ScZr2In3 (Cmmm), (100) surface, 8.8 Å film by r²SCAN => calculated VBM–CBM gap 0.00 eV